First-principles data

NH2 on the clean SrO-terminated tetragonal SrTiO3(001) surface, associative (non-dissociative) adsorption at 0.83 nm⁻² / RPBE-D3//r²SCAN+rVV10 (remark: not checked against measurements; the real surface's reconstruction is left out) / E_ad (negative values indicate attraction to the surface): -0.80 eV
CH3NCH2 on Si-terminated TaSi2(10-12) with 11.8 preadsorbed Si atoms per nm², 1.53 nm² surface supercell / rev-vdW-DF2 (remark: this method missed its lab check on clean surfaces) / adsorption energy, with more negative values meaning stronger binding: -2.02 eV / weakening of adsorption relative to the clean surface (positive if weaker): -0.08 eV
CH3NC(CH3)NCH2 on the Al-terminated (100) surface of NiAl / r²SCAN+rVV10//rev-vdW-DF2 (remark: the same calculation in rev-vdW-DF2 missed its lab check) / adsorption energy, with more negative values meaning stronger binding: -4.57 eV / formation energy taking CH4(g), NH3(g) and H2(g) as reference states: 2.35 eV
adsorbed SiH2Cl2 on the mixed Ru/Si-terminated (110) surface of CsCl-type RuSi with a precoverage of 12.3 O atoms per nm², 0.97 nm² surface supercell / r²SCAN+rVV10//rev-vdW-DF2 (remark: the same calculation in rev-vdW-DF2 missed its lab check on clean surfaces; the surface itself rearranges; it may split as it lands; the layer has a lower arrangement that the search missed; the search may have missed a lower arrangement of the layer; may include a further rebuilding of the surface) / adsorption energy, with more negative values meaning stronger binding: -0.47 eV
O3 adsorbed on GaAs(100)-(2×2), ending in As dimers with one H each, coverage 0.78 per nm², intact / RPBE-D3//r²SCAN+rVV10 (remark: not checked against measurements; at best metastable, as a reacted form is lower in r2SCAN+rVV10; a bond of the surface opens) / E_ad (negative values indicate attraction to the surface): -1.90 eV
HCl adsorbed on the P-precovered (7.9 nm⁻²), Al/Rh-terminated RhAl(110) surface, 1.01 nm² surface supercell / optB88-vdW//rev-vdW-DF2 (remark: the same calculation in rev-vdW-DF2 missed its lab check on clean surfaces; the layer has a lower arrangement that the search missed; the search may have missed a lower arrangement of the layer) / adsorption energy, with more negative values meaning stronger binding: -0.43 eV
N2O adsorbed on Rh(111) precovered with 1.3 hfac per nm², 1.57 nm² cell, hfac: hexafluoroacetylacetonate / RPBE//rev-vdW-DF2 (remark: the same calculation in rev-vdW-DF2 missed its lab check on clean surfaces) / adsorption energy, with more negative values meaning stronger binding: 0.46 eV
CH3 adsorbed on Ru(10-15) precovered with 1.8 acac per nm², 1.69 nm² cell, acac: acetylacetonate / RPBE//rev-vdW-DF2 (remark: the same calculation in rev-vdW-DF2 missed its lab check on clean surfaces) / adsorption energy, with more negative values meaning stronger binding: -1.80 eV
EtSH adsorbed on amorphous Si3N4 with 4.3 F and 4.3 NH per nm², coverage 0.86 per nm², intact / rev-vdW-DF2//r²SCAN+rVV10 (remark: not checked against measurements; one small patch, and a learned potential made the glass; the surface is metastable, as it has a lower form) / E_ad (negative values indicate attraction to the surface): -0.53 eV
O3 adsorbed on GaN(0001), Cl-terminated at θ = 3/4 with respect to top Ga, associative (non-dissociative) adsorption at 0.95 nm⁻² / HSE06-D3//r²SCAN+rVV10 (remark: not checked against measurements; distant slab atoms move, so it may depend on the cell's size; the slab has an unscreened polarization field; at best metastable, as a reacted form is lower in r2SCAN+rVV10) / E_ad (negative values indicate attraction to the surface): 0.12 eV
Al(CH3)Cl2 adsorbed on Al-terminated D023-ZrAl3(110) / rev-vdW-DF2 (remark: this method missed its lab check) / adsorption energy, with more negative values meaning stronger binding: -1.93 eV / reaction energy to form it from solid aluminum and gaseous CH4, HCl and H2: -3.46 eV
BCl3 on the Co(0001) surface covered by one monolayer of H occupying fcc threefold hollows, associative (non-dissociative) adsorption at 1.19 nm⁻² / r²SCAN+rVV10 (remark: not checked against measurements) / E_ad (negative values indicate attraction to the surface): -0.40 eV
HBr adsorbed on Si-terminated NbSi2(10-12) precovered with 6.5 Br per nm², 1.53 nm² surface supercell / rev-vdW-DF2 (remark: this method missed its lab check on clean surfaces; the surface itself rearranges) / adsorption energy, with more negative values meaning stronger binding: -0.27 eV / weakening of adsorption relative to the clean surface (positive if weaker): 0.00 eV
CH4 adsorbed on Al/Ru-terminated RuAl(110) / rev-vdW-DF2 (remark: this method missed its lab check) / adsorption energy, with more negative values meaning stronger binding: -0.20 eV
CH3 adsorbed on Mo(321) precovered with 1.8 acac per nm², 1.67 nm² cell, acac: acetylacetonate / RPBE//rev-vdW-DF2 (remark: the same calculation in rev-vdW-DF2 missed its lab check on clean surfaces; the layer has a lower arrangement that the search missed) / adsorption energy, with more negative values meaning stronger binding: -2.24 eV
HCOOH adsorbed on Ir(111) precovered with 3.1 acac per nm², 1.61 nm² cell, acac: acetylacetonate / rev-vdW-DF2 (remark: this method missed its lab check on clean surfaces; the layer rearranges into a lower form than its reference; the layer has a lower arrangement that the search missed; the search may have missed a lower arrangement of the layer) / adsorption energy, with more negative values meaning stronger binding: -0.68 eV
SiCl4* on Co/Si-terminated CoSi(100) with 1.9 EtCp/nm², 1.56 nm² surface supercell / rev-vdW-DF2 (remark: this method missed its lab check on clean surfaces) / adsorption energy, with more negative values meaning stronger binding: -0.53 eV
SiH2(NHtBu)2 adsorbed on fluorinated bixbyite In2O3(111), with 3.4 bridging F per nm², coverage 0.56 per nm², intact / r²SCAN+rVV10 (remark: not checked against measurements; at best metastable, as a reacted form is lower in r2SCAN+rVV10) / E_ad (negative values indicate attraction to the surface): -2.13 eV
CO adsorbed on Si-terminated MnP-type RhSi(011) (axes b < a < c) precovered with 6.3 Cl per nm², 1.58 nm² surface supercell / rev-vdW-DF2 (remark: this method missed its lab check on clean surfaces) / adsorption energy, with more negative values meaning stronger binding: -1.51 eV / weakening of adsorption relative to the clean surface (positive if weaker): -0.24 eV
SiCl4 on Si-terminated Mo3Si(110) with 8.9 preadsorbed Si atoms per nm², 1.35 nm² surface supercell / r²SCAN+rVV10//rev-vdW-DF2 (remark: the same calculation in rev-vdW-DF2 missed its lab check on clean surfaces) / adsorption energy, with more negative values meaning stronger binding: -0.49 eV / weakening of adsorption relative to the clean surface (positive if weaker): -0.02 eV
SOCl2 adsorbed on Si(111), with one H on each top Si atom, coverage 0.87 per nm², intact / HSE06-D3//r²SCAN+rVV10 (remark: not checked against measurements; at best metastable, as a reacted form is lower in r2SCAN+rVV10) / E_ad (negative values indicate attraction to the surface): -0.41 eV
acetylacetone (enol) adsorbed on zinc-blende ZnS(110), with one H2S for each top Zn, a third of them split into SH and H, coverage 0.82 per nm², intact / RPBE-D3//r²SCAN+rVV10 (remark: not checked against measurements) / E_ad (negative values indicate attraction to the surface): -0.50 eV
acetylacetonate complex Al(acac)Cl2 adsorbed on the Al-terminated (10-11) surface of Ni2Al3, acac: acetylacetonate / r²SCAN+rVV10//rev-vdW-DF2 (remark: the same calculation in rev-vdW-DF2 missed its lab check) / adsorption energy, with more negative values meaning stronger binding: -3.06 eV / formation energy (reference states: Al(s), CH4(g), H2O(g), HCl(g), H2(g)): -1.49 eV
RuCp2 adsorbed on Cu(100), with half a layer of Cl in fourfold hollows (c(2×2)), coverage 0.99 per nm², intact / r²SCAN+rVV10 (remark: not checked against measurements) / E_ad (negative values indicate attraction to the surface): -0.59 eV
atomic I adsorbed on Si-terminated IrSi(011) (axes b < a < c) precovered with 7.6 Si per nm², 1.57 nm² cell / optB88-vdW//rev-vdW-DF2 (remark: the same calculation in rev-vdW-DF2 missed its lab check on clean surfaces; the surface itself rearranges) / adsorption energy, with more negative values meaning stronger binding: -2.59 eV / weakening of adsorption relative to the clean surface (positive if weaker): -0.04 eV
SF6 adsorbed on amine-functionalized monoclinic HfO2(001) with bridging NH2 and bridging OH at 3.8 and 3.8 per nm², respectively, associative (non-dissociative) adsorption at 0.95 nm⁻² / rev-vdW-DF2//r²SCAN+rVV10 (remark: not checked against measurements; the surface is metastable, as it has a lower form) / E_ad (negative values indicate attraction to the surface): -0.22 eV
W(CH3)6 adsorbed on (112)-oriented, Si-terminated tetragonal WSi2 after prior adsorption of 4.8 I atoms/nm², 1.24 nm² surface supercell / optB88-vdW//rev-vdW-DF2 (remark: the same calculation in rev-vdW-DF2 missed its lab check on clean surfaces) / adsorption energy, with more negative values meaning stronger binding: -0.52 eV / weakening of adsorption relative to the clean surface (positive if weaker): 0.21 eV
atomic Cl adsorbed on Ni/Si-terminated NiSi(111) precovered with 5.2 I per nm², 1.16 nm² cell / optB88-vdW//rev-vdW-DF2 (remark: the same calculation in rev-vdW-DF2 missed its lab check on clean surfaces; the layer rearranges into a higher form than its reference, and a lower one may exist) / adsorption energy, with more negative values meaning stronger binding: -3.01 eV / weakening of adsorption relative to the clean surface (positive if weaker): 0.81 eV
GeH4 on the rutile TiO2 (110) surface, bare, associative (non-dissociative) adsorption at 0.87 nm⁻² / RPBE-D3//r²SCAN+rVV10 (remark: not checked against measurements; depends on the slab's thickness; at best metastable, as a reacted form is lower in r2SCAN+rVV10) / E_ad (negative values indicate attraction to the surface): -0.47 eV
pyridine adsorbed on InP(100)-(2×2), ending in P dimers with one H each, associative (non-dissociative) adsorption at 0.72 nm⁻² / r²SCAN+rVV10 (remark: not checked against measurements) / E_ad (negative values indicate attraction to the surface): -0.72 eV
CF2C(OH)CHC(CF3)OH on η2-CuAl(001) with mixed Al/Cu termination (cell axes ordered b < c < a) / RPBE//rev-vdW-DF2 (remark: the same calculation in rev-vdW-DF2 missed its lab check) / adsorption energy, with more negative values meaning stronger binding: -0.80 eV / formation energy (gas-phase reference states: H2O, CH4, HF, H2): 10.80 eV